Calculations on Al2TaO5F [C2/m] with r2SCAN+D4 yield a magnetic moment per atom of 0.00 μB per atom. Calculations on Fe3Gd2Mn [R-3m] with DFT-r2SCAN yield a mean atomic volume of 17.4 Å3/atom. Calculations on NaPRb2 [P6_3/mmc] with a fit to the RPA's screening (on r2SCAN's bands) yield an inverse screening radius of 1.05 Å⁻¹. With DFT-PBEsol, we obtain for B2F2O3Pb [P31m] an enthalpy of formation of -2.45 eV/atom. With DFT-r2SCAN, we obtain for OsSbSe [P2_1/c] a mean atomic volume of 20.2 Å3/atom. Calculations on Cs2Co2O5 [R-3m] with r2SCAN+U yield a density ρ of 4.51 g/cm³. With PBEsol, at 300 K with vibrations, we obtain for ilmenite-type MgO3Sn [R-3] a mean atomic volume at T = 300 K from the PBEsol functional with lattice vibrations of 11.49 Å3/atom. Calculations on AgPdF3 [Pnma] with DFT-r2SCAN yield a maximum on-site magnetic moment of 1.30 Bohr magnetons, a μ0M of 0.00 T and an energy by which FM order is favored over the best competing order of -179 meV per magnetic atom. With r2SCAN+U, we obtain for Cs2KFeF6 [Fm-3m] a calculated energy band gap of 3.98 eV. Calculations on GaO4Ru [I4_1md] with DFT-r2SCAN yield a mean atomic volume of 10.3 Å3/atom. Calculations on Br6CaPd2 [P-31c] with DFT-r2SCAN yield a density ρ of 5.10 g/cm³ and a cohesive energy per atom of 2.97 eV/atom. Calculations on perovskite CaCsF3 with DFT-r2SCAN yield a mean atomic volume of 18.4 Å3/atom.